Q: What does r2SCAN give for the (001) surface of SrNd2O4 (Pnma) (remark: 4f levels left out)?
A: The E_vac − E_VBM is 5.67 eV.

Q: What does r2SCAN give for Mg20PdZr9O40 (C2/m, monoclinic)?
A: The magnetization M is 0.00 μ_B/atom.